First-principles data

Q: What does DD-PBE0 on HSE06 geometries give for a substitutional B impurity at the Si site paired with H in an interstitial position in zircon-type HfSiO<sub>4</sub> (charge -1, spin 1/2, about C1 symmetry, nucleus: Si with 4 O at 1.65 to 1.69 Å, 2.49 Å from the atom with the most spin) (remark: this charge is never the stable one)?
A: The atomic spin population (Voronoi partitioning) is 0.149 electrons.

Q: What does HSE06 give for a substitutional Tc impurity at the Ti site in rutile TiO<sub>2</sub> (space group P4<sub>2</sub>/mnm) (charge -2, spin 3/2, about Cs symmetry, nucleus: Tc with 6 O at 1.97 to 2.06 Å, part of the defect and with the most spin) (remark: this charge is never the stable one)?
A: The atomic spin population (Voronoi partitioning) is 1.691 electrons, the PAW-sphere s spin population of the atom is 0.007 electrons, the p-projected spin magnetization within the atom's PAW sphere is 0.005 electrons, the d contribution to the site's PAW-sphere spin magnetisation is 1.609 electrons and the atomic f spin population ρ<sub>f</sub> (PAW sphere) is 0.002 electrons.

Q: What does r2SCAN on HSE06 geometries give for a substitutional C impurity at the O site paired with a substitutional C impurity at the O site in HfZrO<sub>4</sub> (space group Pc) (polar orthorhombic phase, Hf and Zr in alternate (001) planes, charge -1, spin 1/2, on the O site with 2 Hf and 2 Zr at a mean 2.19 Å and the O site with 2 Hf and 2 Zr at a mean 2.19 Å, about C1 symmetry, nucleus: C with 1 C at 1.46 Å, 2 Zr at 2.16 to 2.17 Å and 2 Hf at 2.33 to 2.48 Å, part of the defect, 1.46 Å from the atom with the most spin) (remark: this charge is never the stable one)?
A: The atomic spin population (Voronoi partitioning) is 0.196 electrons.

Task: estimate the DD-PBE0 on HSE06 geometries result for a substitutional Pt impurity at the Ti site in antiferrodistortive SrTiO<sub>3</sub> (charge +1, spin 1/2, about C1 symmetry, nucleus: Ti with 6 O at 1.84 to 2.07 Å, 3.98 Å from the atom with the most spin) (remark: some of the distortion may be the host's own).
Answer: atomic spin population (Voronoi partitioning) -0.004 electrons

Task: estimate the HSE06 result for Pt on Si's site in 4H-SiC (space group P63mc) (4H polytype, charge 0, spin 1, on the hexagonal site of Si, about Cs symmetry, nucleus: Pt with 4 C at 2.03 to 2.09 Å, part of the defect and with the most spin) (remark: the ground state is unsure).
Answer: atomic spin population (Voronoi partitioning) 0.661 electrons, PAW-sphere s spin population of the atom -0.002 electrons, p-projected spin magnetization within the atom's PAW sphere 0.056 electrons and d contribution to the site's PAW-sphere spin magnetisation 0.424 electrons

Task: estimate the HSE06 result for Mn on Y's site in cubic Y2O3 (space group Ia-3) (charge +1, spin 3/2, on the Y site with 6 O at a mean 2.28 Å, about S6 symmetry, nucleus: Mn with 6 O at 1.99 to 2.00 Å, part of the defect and with the most spin).
Answer: atomic spin population (Voronoi partitioning) 3.188 electrons, PAW-sphere s spin population of the atom 0.021 electrons, p-projected spin magnetization within the atom's PAW sphere 0.031 electrons and d contribution to the site's PAW-sphere spin magnetisation 3.126 electrons

Task: estimate the DD-PBE0 on HSE06 geometries result for a substitutional Zr impurity at the Si site paired with a substitutional Zr impurity at the Si site in quartz (SiO<sub>2</sub>) (space group P3<sub>2</sub>21) (charge -1, spin 1/2, about C1 symmetry, nucleus: Zr with 4 O at 1.93 to 1.97 Å, part of the defect, 3.06 Å from the atom with the most spin) (remark: a lower, rearranged state exists).
Answer: atomic spin population (Voronoi partitioning) 0.258 electrons

Task: estimate the PBEsol on HSE06 geometries result for Hf on Al's site next to N on O's site in theta-Al2O3 (space group C2/m) (charge -1, spin 1/2, on the Al site with 6 O at a mean 1.93 Å and the O site with 4 Al at a mean 1.93 Å, about Cs symmetry, nucleus: Hf with 1 N at 2.02 Å and 5 O at 2.04 to 2.29 Å, part of the defect and with the most spin).
Answer: atomic spin population (Voronoi partitioning) 0.320 electrons

Task: estimate the HSE06 result for a substitutional Li impurity at the Mg site paired with a substitutional Ti impurity at the Mg site in cubic MgO (space group Fm-3m) (charge 0, spin 1/2, about Cs symmetry, nucleus: Ti with 6 O at 1.97 to 2.13 Å, part of the defect and with the most spin).
Answer: atomic spin population (Voronoi partitioning) 0.890 electrons, PAW-sphere s spin population of the atom 0.006 electrons, p-projected spin magnetization within the atom's PAW sphere 0.007 electrons and d contribution to the site's PAW-sphere spin magnetisation 0.862 electrons

Q: What does HSE06 give for Rh on Sn's site in rutile SnO2 (space group P42/mnm) (charge +1, spin 1, about D2h symmetry, nucleus: Sn with 6 O at 2.05 to 2.10 Å, 3.2 Å from the atom with the most spin, mean of 2 alike)?
A: The atomic spin population (Voronoi partitioning) is -0.003 electrons, the PAW-sphere s spin population of the atom is -0.002 electrons, the p-projected spin magnetization within the atom's PAW sphere is -0.002 electrons and the d contribution to the site's PAW-sphere spin magnetisation is -0.001 electrons.

Task: estimate the DD-PBE0 on HSE06 geometries result for a substitutional Si impurity at the Hf site paired with a substitutional Y impurity at the Hf site in monoclinic HfO<sub>2</sub> (space group P2<sub>1</sub>/c) (charge 0, spin 1/2, about C1 symmetry, nucleus: Hf with 7 O at 2.01 to 2.27 Å, 2.12 Å from the atom with the most spin) (remark: a lower, rearranged state exists).
Answer: atomic spin population (Voronoi partitioning) -0.015 electrons

Q: What does HSE06 give for a substitutional Au dopant paired with vanadium in an interstitial position in diamond cubic Si (charge +1, spin 1/2, about C2v symmetry, nucleus: Si with 4 Si at 2.33 to 2.42 Å and 1 V at 2.47 Å, 2.47 Å from the atom with the most spin, mean of 2 alike) (remark: the ground state is unsure; may be spin-contaminated)?
A: The atomic spin population (Voronoi partitioning) is 0.021 electrons, the PAW-sphere s spin population of the atom is -0.006 electrons, the p-projected spin magnetization within the atom's PAW sphere is -0.015 electrons and the d contribution to the site's PAW-sphere spin magnetisation is 0.012 electrons.

Task: estimate the PBEsol on HSE06 geometries result for a substitutional Al impurity at the Si site paired with a substitutional P impurity at the Si site in sinoite (Si<sub>2</sub>N<sub>2</sub>O) (charge -1, spin 1/2, about C1 symmetry, nucleus: Si with 1 O at 1.62 Å and 3 N at 1.70 to 1.72 Å, 3.03 Å from the atom with the most spin) (remark: this charge is never the stable one).
Answer: atomic spin population (Voronoi partitioning) 0.014 electrons

Task: estimate the r2SCAN on HSE06 geometries result for a substitutional Se dopant in diamond (C) (charge -1, spin 1/2, about Cs symmetry, nucleus: C with 4 C at 1.53 to 1.59 Å, 2.7 Å from the atom with the most spin, mean of 2 alike) (remark: this charge is never the stable one; probably depends on the cell's size).
Answer: atomic spin population (Voronoi partitioning) 0.015 electrons

Q: What does PBEsol on HSE06 geometries give for Ir on Si's site in beta-Si3N4 (space group P63/m) (charge -1, spin 1, about Cs symmetry, nucleus: Si with 4 N at 1.66 to 1.73 Å, 3.17 Å from the atom with the most spin) (remark: the ground state is unsure)?
A: The atomic spin population (Voronoi partitioning) is 0.027 electrons.

Task: estimate the PBEsol on HSE06 geometries result for a substitutional Mn impurity at the Zr site in monoclinic ZrO<sub>2</sub> (charge 0, spin 3/2, about C1 symmetry, nucleus: Zr with 7 O at 2.06 to 2.28 Å, 3.3 Å from the atom with the most spin).
Answer: atomic spin population (Voronoi partitioning) 0.008 electrons

Q: What does r2SCAN on HSE06 geometries give for a substitutional S impurity at the P site paired with the Ga vacancy in zinc-blende GaP (space group F-43m) (charge 0, spin 1, about C3v symmetry, nucleus: Ga with 4 P at 2.36 to 2.37 Å, 4.63 Å from the atom with the most spin, mean of 3 alike)?
A: The atomic spin population (Voronoi partitioning) is -0.001 electrons.

Q: What does HSE06 give for a substitutional Y impurity at the Ge site paired with a substitutional Y impurity at the Ge site in quartz-type GeO<sub>2</sub> (charge -1, spin 1/2, about C1 symmetry, nucleus: Y with 6 O at 2.10 to 2.91 Å, part of the defect, 6.58 Å from the atom with the most spin) (remark: this charge is never the stable one)?
A: The atomic spin population (Voronoi partitioning) is 0.000 electrons.

Task: estimate the PBEsol on HSE06 geometries result for W on Ga's site in zinc-blende GaAs (space group F-43m) (charge 0, spin 1/2, about D2d symmetry, nucleus: Ga with 4 As at 2.45 to 2.47 Å, 4.02 Å from the atom with the most spin, mean of 4 alike) (remark: the ground state is unsure).
Answer: atomic spin population (Voronoi partitioning) 0.025 electrons

Q: What does PBEsol on HSE06 geometries give for a substitutional F impurity at the N site paired with a substitutional In impurity at the Ga site in wurtzite GaN (space group P6<sub>3</sub>mc) (charge +1, spin 1/2, about Cs symmetry, nucleus: F with 3 Ga at 2.06 to 2.10 Å, part of the defect, 2.56 Å from the atom with the most spin) (remark: this charge is never the stable one)?
A: The atomic spin population (Voronoi partitioning) is 0.131 electrons.

Q: What does r2SCAN on HSE06 geometries give for a C-vacancy complex in diamond-cubic Ge (space group Fd-3m) (at the measured lattice, charge -1, spin 1/2, about Cs symmetry, nucleus: Ge with 4 Ge at 2.44 to 2.48 Å, 3.55 Å from the atom with the most spin) (remark: sensitive to the k-mesh)?
A: The atomic spin population (Voronoi partitioning) is 0.042 electrons.

Task: estimate the PBEsol on HSE06 geometries result for a substitutional Ti impurity at the Al site paired with a substitutional Zr impurity at the Al site in w-AlN (charge +1, spin 1/2, about Cs symmetry, nucleus: Ti with 4 N at 1.94 to 2.07 Å, part of the defect and with the most spin).
Answer: atomic spin population (Voronoi partitioning) 0.662 electrons